Computed values

crystal; space group; system; method; remark; result
WMnSr₂O₆; P2₁/c, #14; +2.4% (100) biaxial strain, out-of-plane dimension fixed; GGA-PBEsol; not the ground state; calculated band gap 0.34 eV
C₆H₆BrN; P2₁/m, #11; under 6 GPa pressure; rVV10; -; mean electron mass 2.48 m_e
rhombohedral S; R-3; -; MGGAC; doubtful; mean electron mass 1.55 m_e
ordered Sn₀.₅Ge₀.₄Si₀.₁; Cm, #8; -; GGA-PBEsol; -; density of states within about 0.2 eV of the Fermi level 0.037 states/eV per atom
Sn₃HfBa₆O₁₄; Amm2, #38; -; r²SCAN; -; volume 15.5 Å³/atom
VW2Si6; Immm; at 16 GPa; r²SCAN; -; density of states within about 0.2 eV of the Fermi level 0.266 states/eV per atom
ordered KBr₀.₅I₀.₅; P4/mmm, #123; -; GGA-PBEsol; -; elastic Debye temperature 149.0 K
PtRh₂Mg₆; P3̄m1, #164; -1% equibiaxial strain in (0001); SCAN; -; density of states within about 0.2 eV of the Fermi level 0.266 states/eV per atom
Mg₂GeTe₄; I4̄2m, #121; -; WC; without LO-TO splitting; top optical phonon 259 cm-1
gamma′-Co₃Ti; -; -3% equibiaxial strain in (110); GGA-PBEsol; -; "mean Fermi velocity 2.491 10⁵ m/s; spin polarisation near the Fermi level -18.90 %; largest spin moment on one atom 0.237 μB; mean in-plane stress, positive in tension -12.56 GPa"
BaMoSe3; P63/mmc; -; HSE; -; calculated band gap 0.00 eV
Ga₅Ru₂Ba; Immm, #71; -; GGA-PBEsol; without LO-TO splitting; top optical phonon 311 cm-1